CBBF [R32]
functional: r²SCAN
remark: signs depend on the cell's orientation
optical-phonon contribution to the Pockels tensor element r11: -0.04 pm/V
optical-phonon contribution to the Pockels tensor element r41: 0.06 pm/V

CsI8K3Rb4 [R-3m]
functional: r²SCAN+rVV10
rms thermal displacement of Cs atoms parallel to c at 298 K: 0.187 Å
u_rms,⊥c(Cs, 298 K): 0.183 Å
rms thermal displacement of Rb atoms parallel to c at 298 K: 0.191 Å
u_rms,⊥c(Rb, 298 K): 0.193 Å
rms thermal displacement of K atoms parallel to c at 298 K: 0.196 Å
u_rms,⊥c(K, 298 K): 0.198 Å

barium hexafluoroarsenate [P1]
functional: r²SCAN+rVV10 and r²SCAN
remark: signs depend on the cell's orientation
piezoelectric tensor component e21: -0.06 C/m²
piezoelectric tensor component e22: 0.13 C/m²
piezoelectric tensor component e23: 0.00 C/m²
piezoelectric tensor component e24: -0.01 C/m²
piezoelectric tensor component e25: -0.02 C/m²
piezoelectric tensor component e26: 0.00 C/m²

ditungsten nitride [P6_3/mmc], at 600 K
functional: r²SCAN
median velocity of phonons carrying heat along the best-conducting direction: 1.7 km/s
median heat-carrier lifetime in the most thermally conductive direction: 23 ps

HfIn2S3 [P2_1/m], hole-type charge carriers
functional: r²SCAN + SOC
remark: The undoped crystal's own electrons and holes change the coefficient by 10 μV/K or more up to 10¹⁹ per cm³ at 300 K, up to 10²⁰ at 600 K and up to 10²⁰ at 900 K, and the second set's often at heavier doping and lower temperature too. Those values, of which some even have their sign reversed, hang on the gap, and on giving electrons and holes the same relaxation time. r2SCAN usually makes a gap too narrow. HSE06 gives these bands a gap of 0.11 eV
max. power factor/τ (Seebeck magnitude ≥ 100 μV/K, T = 600 K): 10 ×10¹⁰ W/(m K² s)

Ir2PdSc3Sn3 [P-62m]
functional: PBEsol + SOC
TCR at 300 K: 0.36 % per K
electrical resistivity at 77 K: 9.2 μΩ-cm
lowest 8 nm nanowire resistivity among the three axes at 300 K: 37 μΩ-cm
current-weighted electron mean free path at 300 K: 12 nm
Drude relaxation time at 300 K: 21 fs
κ_e (Wiedemann–Franz, 300 K): 14 W m-1 K-1

Ca6MoO8 [I4/mmm]
functional: r²SCAN+U and HSE06
static dielectric constant κ: 11.8

AgBa2O6Pt [I4/m], at 300 K
functional: r²SCAN
frequency at 50% cumulative lattice thermal conductivity: 43 cm-1
frequency at 90% cumulative lattice thermal conductivity: 231 cm-1

AlBiS3 [P2_1/c], hole-type charge carriers
functional: r²SCAN + SOC
thermoelectric power (TEP) at 900 K with doping of 1e+18 per cubic centimetre: 770 μV K⁻¹
thermoelectric power (TEP) at 900 K with doping of 1e+19 per cubic centimetre: 572 μV K⁻¹
thermoelectric power (TEP) at 900 K with doping of 1e+20 per cubic centimetre: 374 μV K⁻¹
thermoelectric power (TEP) at 900 K with doping of 1e+21 per cubic centimetre: 185 μV K⁻¹

CaMnOS [Cmc21], at 300 K
functional: r²SCAN
phonon thermal conductivity: 4.8 W m-1 K-1
isotopically pure lattice thermal conductivity: 4.8 W m-1 K-1
lattice thermal conductivity at a crystallite size of 100 nm: 3.3 W m-1 K-1
phonon thermal diffusivity: 2.4 mm²/s
volumetric heat capacity at constant volume: 1.99 MJ/(m³ K)
heat-capacity-weighted anharmonic linewidth (% of frequency): 1.7

Ba3LaInS6 [R-3c]
functional: r²SCAN+rVV10
remark: without LO-TO splitting
highest Γ-point phonon frequency: 305 cm-1

AsLaO2Ti [Cmcm], hole-type charge carriers
functional: HSE06 + SOC
thermoelectric power (TEP) at 900 K with doping of 1e+18 per cubic centimetre: -2 μV K⁻¹
thermoelectric power (TEP) at 900 K with doping of 1e+19 per cubic centimetre: 25 μV K⁻¹
thermoelectric power (TEP) at 900 K with doping of 1e+20 per cubic centimetre: 92 μV K⁻¹